r²SCAN+rVV10//rev-vdW-DF2 predicts that AlClI adsorbed on Al-terminated Ni2Al3(10-11) (remark: the same calculation in rev-vdW-DF2 missed its lab check) has an E_f (vs. Al(s), HCl(g), HI(g), H2(g)) of -3.52 eV.